{"compound": "ZrBeSi", "space_group": "P63/mmc", "method": "DFT-PBE", "calculated band gap [eV]": 0.00}
{"compound": "cristobalite-like boron phosphate", "method": "hybrid DFT (HSE06)", "calculated band gap [eV]": 9.48}